According to derived from Eliashberg theory (on r2SCAN's linear response, with PBEsol's spin-orbit correction), Nb11W5 (#221) has a B_c(0 K) of 68 mT. According to derived from Eliashberg theory (on r2SCAN's linear response, with PBEsol's spin-orbit correction), Hf2Nb2C3 (#12) has a B_c(0 K) of 0 mT. At the Eliashberg theory (on r2SCAN's linear response, with PBEsol's spin-orbit correction) level, Sc5Sb4Se (#71) shows a B_c(0 K) of 0 mT. According to derived from Eliashberg theory (on r2SCAN's linear response, with PBEsol's spin-orbit correction), β-W has a B_c(0 K) of 0 mT. At the derived from Eliashberg theory (on r2SCAN's linear response, with PBEsol's spin-orbit correction) level, Nb8Os (I4/mmm) shows a B_c(0 K) of 45 mT. At the derived from Eliashberg theory (on r2SCAN's linear response, with PBEsol's spin-orbit correction) level, Ta3NbB (#63) (spin-orbit: if heavy) shows a B_c(0 K) of 61 mT. At the derived from Eliashberg theory (on r2SCAN's linear response, with PBEsol's spin-orbit correction) level, NbW4 (#12) shows a B_c(0 K) of 0 mT.